Computed values

At the r2SCAN+rVV10 level, the etch step (*O)3SiCl + HF(g) + H2O(g) → (*O)3SiF + HCl(g) + H2O(g) (HF replacing Cl, with H2O as the proton's relay) on Cl-terminated α-cristobalite SiO2(101) (4.9 Cl nm⁻²) (simulation box with 1.63 nm² in-plane area) (remark: this method missed its lab check on barriers; a higher saddle may lie on the way) shows an activation energy E_a with respect to the adsorbed reactant state of 0.79 eV, a TS energy relative to isolated reactants of -0.09 eV and a reverse barrier from the adsorbed products of 1.13 eV. According to rev-vdW-DF2//r2SCAN+rVV10, the reaction SiH3Cl(g) → SiH2Cl* + H* (dissociative adsorption; SiH2Cl goes to the Si rest atom and H to the Si adatom) at an adatom and the nearest rest atom (bare Si and bare Si) on clean Si(111)-2×2 with adatoms (1.54 nm² cell) (remark: r2SCAN+rVV10 missed its lab check on barriers) has a reaction barrier with respect to the adsorbed initial state of 0.50 eV, a TS energy relative to isolated reactants of 0.11 eV, a reverse barrier of 1.94 eV and an overall energy barrier (largest rise from any state to a subsequent one) of 0.50 eV.